Simulation summary

DFT-r2SCAN predicts that the neutral O_{i} defect in fcc tin (27-atom supercell, referenced to the pure elements) (remark: doubtful) has a formation energy E_f of -1.97 eV. SevenNet-0 (machine-learned potential) predicts that the neutral V_{Al} defect in ordered Ga1.5Al0.5O3 (space group R3, #146) (40-atom supercell, referenced to the pure elements) has a formation energy E_f of 11.75 eV.